DFT (PBE) predicts that O12Se3Te in P-1 has an E_mix (ref. TeO3 and SeO3, both Pnma) of 11.54 meV/atom.